DFT results

When gadolinium on the yttrium site in YCu$_{2}$Zn$_{3}$ (space group P6/mmm) (substituted fraction x = 1/6) is calculated with vdW-DF2, the density of states within about 0.4 eV of the Fermi level is 0.486 states/eV per atom, the spin polarisation near the Fermi level is -6.20 %, the net spin moment of the cell is 7.19 μB and the largest spin moment on one atom is 6.790 μB.
We ran HSE06+D3 on Ag2HfCl6 (space group P-31m) and found that its volume is 26.3 Å³/atom.